Compound  Case  Method  Remark  Shortest bond length Cu-Cu [Å]  Longest bond length Cu-Cu [Å]  Bond length Cu-Si (to the adsorbate) [Å]
Cu(100) (clean surface)  surface Cu atom (bonded to 8 Cu, and to Si of the adsorbate; level with the adsorbate-free surface's top heavy atom) beside reacted trisilylamine (split into H8NSi3 (on Cu) and H (on Cu)), coverage 0.99 × 10¹⁴ cm⁻²  r2SCAN+rVV10  other products may be lower  2.46  2.54  2.55